DFT results

r²SCAN+rVV10 predicts that Zr₄NiPd (P4/mmm, tetragonal) has a N(E) within ~0.2 eV of E_F of 0.754 states/eV per atom. r²SCAN+rVV10 gives VS2 (P63mc) (remark: not the ground state; doubtful) a mean atomic volume of 17 Å^3/atom. r²SCAN+D3(BJ) gives PtSn2S5Se (P3m1) a m_h* (harmonic average over directions) of 1.547 m₀, a Voigt–Reuss–Hill shear modulus of 24.45 GPa, a VRH Young's modulus of 60.72 GPa, a second-order elastic constant C11 of 148.6 GPa and a second-order elastic constant C12 of 41.47 GPa. r²SCAN predicts that RbYS₂ (P3̄m1, trigonal) has a calculated smallest direct gap of 3.216 eV. r²SCAN gives Cu₃Au₃Ga₂ (Fmmm, orthorhombic) a mean atomic volume of 15 Å^3/atom. PBEsol gives ordered AlZr₀.₅Ti₀.₅ (P4mm, tetragonal) an E_form of -0.2 eV per atom. BEEF-vdW predicts that GaSb (R3̄m, rhombohedral) (+2% axial strain in the [0001] direction) has a N(E) within ~0.2 eV of E_F of 0.063 states/eV per atom, an E(ε) − E(0) of 2.857 meV per atom and a uniaxial stress σ (positive in tension) of 1.518 GPa. HSE06+BSE gives Na₂Li₂ZrO₄ (C2/m, monoclinic) a binding energy E_bind of the lowest momentum-direct exciton of 0.971 eV, a lowest dipole-allowed exciton energy of 4.201 eV and a real part of the complex refractive index at 589 nm with excitonic effects of 1.915. HSE06+D3 predicts that Zr3SeS5 (R3) has a calculated smallest direct gap of 2.132 eV. r²SCAN gives VCu₂ (Cmcm, orthorhombic) a mean atomic volume of 12 Å^3/atom. r²SCAN+SOC predicts that ordered Sn₀.₅Ge₀.₅ (P6̄m2, hexagonal) (-0.75% axial strain in the [0001] direction) has a mean atomic volume of 29 Å^3/atom. Experiment gives BeO (bromellite, P63mc) a highest zone-centre phonon of 1097 cm⁻¹ (Raman). LDA predicts that BeO (Pm3̄n, cubic) (remark: without LO-TO splitting) has a highest-frequency Γ mode without LO–TO splitting of 1044 cm-1.